With r2SCAN+rVV10, we obtain for (O2)RhF5 (C2/m) a maximum ρλ over the transport axes of 99.3 ×10⁻¹⁶ Ω m² and a transport spin polarization Pt of 98 %.
With r2SCAN+rVV10, we obtain for BaY2O2 (I4/mmm) a maximum ρλ over the transport axes of 681 ×10⁻¹⁶ Ω m².
With r²SCAN, we obtain for Ca4SnP (P4/mmm) a maximum ρλ over the transport axes of 105 ×10⁻¹⁶ Ω m².
Calculations on HfRuRhSn (I-4m2) with r²SCAN yield a maximum ρλ over the transport axes of 154 ×10⁻¹⁶ Ω m².
With r2SCAN+rVV10, we obtain for La4SnP2 (Cmcm) a maximum ρλ over the transport axes of 340 ×10⁻¹⁶ Ω m².
With r2SCAN+rVV10, we obtain for YB (R-3m) a maximum ρλ over the transport axes of 18.4 ×10⁻¹⁶ Ω m² and a transport spin polarization Pt of -3 %.
Calculations on BaMg2IrAl (P4/mmm) with r²SCAN yield a maximum ρλ over the transport axes of 48.5 ×10⁻¹⁶ Ω m².
With r²SCAN, we obtain for Sr4RhGe (C2/c) a maximum ρλ over the transport axes of 190 ×10⁻¹⁶ Ω m².